Mg30FeSnO32 (No. 123) | r2SCAN+U | largest atom-resolved magnetic moment: 3.30 Bohr magnetons | μ0M: 0.00 T | energy gain of the FM state over the most stable alternative spin configuration: -4 meV per magnetic atom
Nb3B2(1 1 1) surface (No. 127) | r2SCAN | E_vac − EF: 4.35 eV [expt.: Nb3B2 (P4/mbm): work function 3.3 eV (thermionic emission)]
SrIr2P2 (No. 154) | r2SCAN | bulk modulus K: 143 GPa
BeCdGe2P4 (No. 82), temperature: 300, mass of: Cd, mass: 9.0 | Boltzmann equation in the hybrid HSE06, with Cd's mass set to 9 | κC/(κP + κC) at room temperature (phonon BTE, HSE06, mass substitution on one element): 0.16 % | HSE06-BTE ratio of four-phonon to total scattering for heat-conducting modes at room temperature, with the mass of one atomic species altered: 5.2 % | 50% heat accumulation mean free path Λ50 at room temperature from the Boltzmann transport equation (HSE06, mass substitution on one element): 369.0 nm | a-axis phonon thermal conductivity κph at room temperature from HSE06 Boltzmann transport with one element's mass artificially changed: 39.79 W/m·K | κL along b at room temperature (BTE, HSE06, one element's mass modified): 39.79 W/m·K | HSE06 phonon thermal conductivity in the c direction at room temperature from the Boltzmann transport equation with the mass of one atomic species changed: 40.51 W/m·K
CuMg2GaTe4 (No. 121) | r2SCAN+rVV10 | calculated E_gap: 1.27 eV
ScInS3 (R3m) | r2SCAN+rVV10 | total magnetic moment per atom: 0.00 μB/atom
CuAlTe2 (No. 122) | HSE06 | calculated minimum direct band gap: 2.26 eV [expt.: band gap 2.06 eV (chalcopyrite, 300 K)]
NdBiAl2O6 (No. 146), gap: G0W0 | the Bethe-Salpeter equation (on r2SCAN's bands, from G0W0's gap) (remark: 4f levels left out) | calculated first bright exciton energy (based on the G0W0 gap): 4.61 eV